Simulation summary

Calculations on rhombohedral LaFeO3 (uniaxially strained by -3% along [0001], zero transverse strain) with r2SCAN-L yield a calculated band gap of 0.00 eV.
Calculations on tetragonal As2 Cs1 Mg2 Rb1 (space group #99) with DD-RSH-CAM yield a calculated band gap of 1.94 eV.
Calculations on MgTi3N (space group Pm-3m) with mBEEF yield a calculated band gap of 0.00 eV.
With HISS, we obtain for tetragonal Au2 Ga1 In1 Te4 (space group #121) (constrained to the Ag2InGaTe4 lattice) a calculated band gap of 0.19 eV.
With DFT-r2SCAN, we obtain for orthorhombic ordered Ge0.6Si0.4 (space group #44) a calculated band gap of 0.58 eV. When Ge0.6Si0.4 (alloy, amorphous) is measured, the optical gap is 1.53 eV (film, hydrogenated (about 10 at.% H), E04 gap (absorption 10^4 cm-1), photothermal deflection spectroscopy).
Calculations on orthorhombic Al2 Ga1 N4 Y1 (space group #25) with mTASK yield a calculated band gap of 3.25 eV.
Calculations on tetragonal Si2 Sn1 (space group #141) (ε_biax = -0.8% in the (110) plane) with MGGAC yield a calculated band gap of 0.61 eV.
With DFT-HSE06, we obtain for hexagonal Ca4 Cl1 I1 N2 (space group #187) (under uniaxial strain of -2% in the [11-20] direction) a calculated band gap of 3.32 eV.
With DFT-HSE06, we obtain for Ga4NP2As (space group Cm) a calculated band gap of 0.46 eV.
With r2SCAN50, we obtain for orthorhombic Al1 Lu1 Mg1 O4 (space group #74) (under uniaxial strain of -1% in the [010] direction) a calculated band gap of 8.50 eV.
With HSE12, we obtain for ZrPd2Al (space group Fm-3m) (on the lattice of ZrPd2In) a calculated band gap of 0.00 eV. When unstrained ZrPd2Al (Heusler, Fm-3m) is measured, the band gap is 0 eV (a metal, no gap).
Calculations on tetragonal Ag2 Cu1 Te4 V1 (space group #111) with B1WC yield a calculated band gap of 1.38 eV.
Calculations on orthorhombic ordered BaSn0.5Ge0.5 (space group #38) (ε_biax = +1.5% in the (001) plane) with r2SCAN+SOC yield a calculated band gap of 0.00 eV.
With vdW-DF-cx, we obtain for Cs2ThBr5I (space group I4mm) (-0.8% uniaxial strain along [100]) a calculated band gap of 3.72 eV.
With DFT-HSE06, we obtain for β-BeO a calculated band gap of 9.05 eV. In the lab, BeO (P63mc) shows a band gap of 10.5 eV (300 K, average over anisotropy).
Calculations on AgCdScSe3 (space group Cm) with HSE12 yield a calculated band gap of 2.51 eV.
Calculations on Mg3ZnGe4O12 (space group C2) with rMS-RPBEl yield a calculated band gap of 2.82 eV.
Calculations on orthorhombic Ge1 S2 (space group #43) (under uniaxial strain of -1.6% in the [010] direction) with DFT-r2SCAN (remark: doubtful: it relaxed to a cell whose proportions differ from the given one's by over 8%) yield a calculated band gap of 2.74 eV. Measurements on unstrained Ge1 S2 (amorphous) find an optical gap of 3.15 eV.
With r2SCAN+rVV10, we obtain for orthorhombic Co2 Hf2 Mo1 Ta1 (space group #42) a calculated band gap of 0.00 eV.
With DFT-HSE06, we obtain for orthorhombic Al2 S1 Se2 (space group #44) a calculated band gap of 3.26 eV.
With DFT-PBEsol, we obtain for trigonal Bi2 Cs1 Rb1 Zn2 (space group #164) a calculated band gap of 0.00 eV.
With HISS, we obtain for monoclinic C3 Ga2 Sc1 Zr6 (space group #12) a calculated band gap of 0.00 eV.
With DFT-HSE06, we obtain for trigonal Ni2 Sn3 (space group #164) (constrained to the Ni2In3 lattice) a calculated band gap of 0.00 eV.
Calculations on orthorhombic Cu1 Pt2 Zn1 (space group #25) with HSE12 yield a calculated band gap of 0.00 eV.